InGaZnO4 (amorphous), O atom (neighbours Ga at 1.88 Å (which has 5 O), Zn at 2.00 Å (5 O), In at 2.10 Å (5 O), In at 2.17 Å (5 O)), defect-free, quenched sample 1, 1 eV broadening, energy scale calibrated to ZnO's measured peak
functional: r2SCAN with a full core hole
remark: not checked against measurements; a learned potential made the glass
O K-edge XANES peak height (absolute cross section, peak 1 of 3): 0.69 Mb
σ_abs at O K-edge peak 2 of 3: 1.07 Mb
σ_abs at the 3rd of 3 O K-edge peaks: 1.08 Mb